DFT results

When Zr₄Se₃S (C2, #5) is calculated with DFT (PBEsol), the mixing enthalpy with respect to I41md ZrS and I41md ZrSe is 15.77 meV atom⁻¹.